## C24H16Cd2N14O6 [P-1]
r2SCAN+rVV10 results
mean Bader charge on cadmium atoms: 1.34 e
mean Bader charge on carbon atoms: 0.28 e
mean Bader charge on oxygen atoms: -0.57 e
mean Bader charge on nitrogen atoms: -0.54 e
mean Bader charge on hydrogen atoms: 0.10 e

## Ag2Mg3I8 [C2/m]
r2SCAN+rVV10 results
mean Bader charge on silver atoms: 0.31 e
mean Bader charge on magnesium atoms: 1.68 e
mean Bader charge on iodine atoms: -0.71 e

## NaCuTiS3 [Pnma]
r2SCAN results
mean Bader charge on sodium atoms: 0.88 e
mean Bader charge on copper atoms: 0.44 e
mean Bader charge on titanium atoms: 1.85 e
mean Bader charge on sulfur atoms: -1.06 e

## Li2CuAs [P63/mmc]
r2SCAN results
mean Bader charge on lithium atoms: 0.86 e
mean Bader charge on copper atoms: -0.15 e
mean Bader charge on arsenic atoms: -1.57 e